1. Zr$_{2}$MoSi$_{2}$(111) surface (P4/mbm): DFT (r2SCAN) WF 4.16 eV